First-principles data

r2SCAN+rVV10 gives Mg-doped monoclinic ZrO2 (P21/c) with Mg on 6.25% of cation sites and charge-compensating vacancies on 3.12% of O sites (fully relaxed, single Zr30Mg2O62 SQS) an effective coordination number of Mg of 5.7, a mean bond length of Mg of 2.113 Å, an effective coordination number of Zr of 6.6, a mean bond length of Zr of 2.134 Å, an effective coordination number of O of 3.4 and a mean bond length of O of 2.135 Å.

r2SCAN+rVV10 predicts that polar orthorhombic (Pca21) ZrO2 with Mg on 3.12% of the cation sites and compensating vacancies on 1.56% of the O sites (clamped to the polar phase's (001) plane at -2% biaxial strain, in its own lowest orientation, one quasi-random Zr31MgO63 cell) has an effective coordination number of Mg of 5.5, a mean bond length of Mg of 2.108 Å, an effective coordination number of Zr of 6.6, a mean bond length of Zr of 2.140 Å, an effective coordination number of O of 3.4 and a mean bond length of O of 2.138 Å.

r2SCAN+rVV10 gives ZrO2:Mg (Pca2₁, 3.12% cation-site substitution, 1.56% of O sites vacant for charge balance) (fully relaxed, single Zr31MgO63 SQS) an effective coordination number of Mg of 5.5, a mean bond length of Mg of 2.107 Å, an effective coordination number of Zr of 6.7, a mean bond length of Zr of 2.143 Å, an effective coordination number of O of 3.4 and a mean bond length of O of 2.141 Å.

r2SCAN+rVV10 gives ZrO2:Mg (Pca2₁, 9.38% cation-site substitution, 4.69% of O sites vacant for charge balance) (fully relaxed, single Zr29Mg3O61 SQS) (remark: a more distorted form of the stress-free polar phase is lower) an effective coordination number of Mg of 5.2, a mean bond length of Mg of 2.082 Å, an effective coordination number of Zr of 6.5, a mean bond length of Zr of 2.136 Å, an effective coordination number of O of 3.4 and a mean bond length of O of 2.133 Å.

r2SCAN+rVV10 predicts that P42/nmc tetragonal Hf0.5Zr0.5O2, Mg on 3.12% of cation sites, compensating O vacancies on 1.56% of O sites (Zr16Hf15MgO63 SQS supercell, one configuration, matched to the polar phase's (001) plane at 0% biaxial strain, own lowest-energy orientation) has an effective coordination number of Mg of 4.5, a mean bond length of Mg of 2.062 Å, an effective coordination number of Hf of 6.4, a mean bond length of Hf of 2.128 Å, an effective coordination number of Zr of 6.5 and a mean bond length of Zr of 2.148 Å.

r2SCAN+rVV10 predicts that Mg-substituted perovskite CaTiO3 (1 Mg on Ca sites per 8 formula units) (stress-free, space group Pm) (remark: not checked against measurements) has an effective coordination number of Mg of 4.1, a largest displacement of Mg from its ideal site of 0.11 Å, a mean bond length of Ti of 1.950 Å, a shortest bond of Ti of 1.875 Å, an effective coordination number of Ti of 5.9 and a largest displacement of Ti from its ideal site of 0.11 Å.

r2SCAN+rVV10 predicts that ZrO2:Mg (Pca2₁, 6.25% cation-site substitution, 3.12% of O sites vacant for charge balance) ((001) film, 0% biaxial strain, one Zr30Mg2O62 SQS) (remark: the polar phase is strongly distorted) has an effective coordination number of Mg of 5.4, a mean bond length of Mg of 2.084 Å, an effective coordination number of Zr of 6.5, a mean bond length of Zr of 2.140 Å, an effective coordination number of O of 3.4 and a mean bond length of O of 2.139 Å.

r2SCAN+rVV10 predicts that antipolar orthorhombic (Pbca) Hf0.5Zr0.5O2 with Mg on 3.12% of the cation sites and compensating vacancies on 1.56% of the O sites (stress-free, one quasi-random Zr16Hf15MgO63 cell) has an effective coordination number of Mg of 5.9, a mean bond length of Mg of 2.128 Å, an effective coordination number of Hf of 6.7, a mean bond length of Hf of 2.127 Å, an effective coordination number of Zr of 6.8 and a mean bond length of Zr of 2.148 Å.

r2SCAN+rVV10 gives MgO:Be (rock salt, 2 Be_Mg in 16 f.u.) (single SQS, (001) film coherently strained to VN, space group P1) (remark: not checked against measurements) an effective coordination number of Mg of 5.9, a largest displacement of Mg from its ideal site of 0.11 Å and a largest displacement of O from its ideal site of 0.18 Å.

r2SCAN+rVV10 predicts that P42/nmc tetragonal Hf0.5Zr0.5O2, Mg on 6.25% of cation sites, compensating O vacancies on 3.12% of O sites (fully relaxed, single Hf15Zr15Mg2O62 SQS) has an effective coordination number of Mg of 5.0, a mean bond length of Mg of 2.061 Å, an effective coordination number of Hf of 6.5, a mean bond length of Hf of 2.126 Å, an effective coordination number of Zr of 6.9 and a mean bond length of Zr of 2.158 Å.

r2SCAN+rVV10 gives MgO:Be (rock salt, 2 Be_Mg in 16 f.u.) (one quasi-random arrangement, film strained -2% biaxially in the (111) plane, P1 structure) (remark: not checked against measurements) an effective coordination number of Mg of 5.9, a largest displacement of Mg from its ideal site of 0.10 Å and a largest displacement of O from its ideal site of 0.18 Å.

r2SCAN+rVV10 gives P42/nmc tetragonal HfO2, Mg on 3.12% of cation sites, compensating O vacancies on 1.56% of O sites (fully relaxed, single Hf31MgO63 SQS) (remark: the tetragonal cell is distorted, and is tetragonal only on average) an effective coordination number of Mg of 4.8, a mean bond length of Mg of 2.075 Å, an effective coordination number of Hf of 6.6, a mean bond length of Hf of 2.132 Å, an effective coordination number of O of 3.3 and a mean bond length of O of 2.132 Å.

r2SCAN+rVV10 gives polar orthorhombic (Pca21) HfO2 with Mg on 3.12% of the cation sites and compensating vacancies on 1.56% of the O sites ((111) film at 0% biaxial strain, one quasi-random Hf31MgO63 cell) an effective coordination number of Mg of 5.6, a mean bond length of Mg of 2.106 Å, an effective coordination number of Hf of 6.7, a mean bond length of Hf of 2.128 Å, an effective coordination number of O of 3.4 and a mean bond length of O of 2.127 Å.

r2SCAN+rVV10 predicts that Hf0.5Zr0.5O2:Mg (Pca2₁, 6.25% cation-site substitution, 3.12% of O sites vacant for charge balance) ((111) film, +2% biaxial strain, one Hf15Zr15Mg2O62 SQS) has an effective coordination number of Mg of 4.8, a mean bond length of Mg of 2.069 Å, an effective coordination number of Hf of 6.5, a mean bond length of Hf of 2.131 Å, an effective coordination number of Zr of 6.5 and a mean bond length of Zr of 2.150 Å.

r2SCAN+rVV10 predicts that antipolar orthorhombic (Pbca) Hf0.5Zr0.5O2 with Mg on 9.38% of the cation sites and compensating vacancies on 4.69% of the O sites (stress-free, one quasi-random Zr15Hf14Mg3O61 cell) has an effective coordination number of Mg of 5.3, a mean bond length of Mg of 2.102 Å, an effective coordination number of Hf of 6.6, a mean bond length of Hf of 2.120 Å, an effective coordination number of Zr of 6.6 and a mean bond length of Zr of 2.143 Å.

r2SCAN+rVV10 predicts that (Mg, Si)-codoped w-Al0.67Sc0.33N with Mg on 4.17% and Si on 4.17% of cation sites (fully relaxed, single Al28Sc16Si2Mg2N48 SQS) has an effective coordination number of Mg of 4.0, a mean bond length of Mg of 2.052 Å, an effective coordination number of N of 3.7 and a mean bond length of N of 1.940 Å.

r2SCAN+rVV10 gives HfO2:Mg (Pca2₁, 6.25% cation-site substitution, 3.12% of O sites vacant for charge balance) ((111) film, 0% biaxial strain, one Hf30Mg2O62 SQS) an effective coordination number of Mg of 5.2, a mean bond length of Mg of 2.076 Å, an effective coordination number of Hf of 6.6, a mean bond length of Hf of 2.125 Å, an effective coordination number of O of 3.4 and a mean bond length of O of 2.122 Å.

r2SCAN+rVV10 gives P42/nmc tetragonal HfO2, Mg on 9.38% of cation sites, compensating O vacancies on 4.69% of O sites (fully relaxed, single Hf29Mg3O61 SQS) (remark: the tetragonal cell is distorted, and is tetragonal only on average; nearer to cubic than to tetragonal) an effective coordination number of Mg of 5.3, a mean bond length of Mg of 2.114 Å, an effective coordination number of Hf of 6.7, a mean bond length of Hf of 2.130 Å, an effective coordination number of O of 3.5 and a mean bond length of O of 2.132 Å.

r2SCAN+rVV10 gives rutile TiO2 with 1 Mg for Ti and 2 interstitial H in 8 formula units (lowest arrangement found, stress-free, space group Cm) (remark: not checked against measurements) an effective coordination number of Mg of 6, a largest displacement of Mg from its ideal site of 0.01 Å, a largest displacement of O from its ideal site of 0.26 Å, a mean bond length of H of 0.980 Å, a shortest bond of H of 0.980 Å and an effective coordination number of H of 1.